First-principles data

At the vdW-DF-cx level, AuSnSb [#156] (under 1.5 GPa) shows a min. optical phonon freq. at Γ (imag. as negative) of 94.15 cm^-1. According to LDA, LaNi4Ga [#65] has a density of electronic states g(E) within roughly 0.2 eV on either side of the Fermi level of 0.426 states/eV per atom. At the PBEsol level, VTl2F4 [I4/mmm] shows an a of 4.021 angstrom, a crystallographic density Dx of 7.596 g/cc and a mean NN distance of 2.250 angstrom. According to PBEsol, Ba2CrVSO5 [I4mm] (on the lattice of Ba2CrNbSO5) has a theoretical VBM–CBM gap of 0.2 eV. According to HSE06, Ca2Au2AsBi [#156] has a formation energy from the elements of -0.8 eV atom⁻¹. At the OFR2 level, TaV3CN [Imm2] shows a density of electronic states g(E) within roughly 0.2 eV on either side of the Fermi level of 0.764 states/eV per atom. According to HSE06, tetragonal BaO2 [I4/mmm] (-4.5% biaxial strain in the (110) plane, other dimensions held) has a theoretical minimum vertical band gap of 3.722 eV, a strain-induced change in total energy of 46.18 meV/atom and a direction-averaged in-plane stress σip (positive for tension) of -11.05 GPa. At the optB88-vdW level, HfSiCSn [#156] (remark: doubtful: it includes the strain energy of another functional's geometry) shows a formation energy from the elements of 0.5 eV atom⁻¹. At the r2SCAN level, LaZr2Zn [P4/mmm] shows a theoretical VBM–CBM gap of 0.0 eV. According to M08-HX, ordered PbS0.2Te0.8 [#166] has a theoretical VBM–CBM gap of 3.5 eV. At the r2SCAN+SOC level, MnFeInGa [Pmmm] shows a density of electronic states g(E) within roughly 0.2 eV on either side of the Fermi level of 0.370 states/eV per atom, a maximum spin magnetic moment on a single atom of 3.608 μB and a maximum on-site orbital magnetic moment (absolute value) of 0.047 μB. According to r2SCAN, LuScSe2 [R3m] has a formation energy from the elements of -1.8 eV atom⁻¹.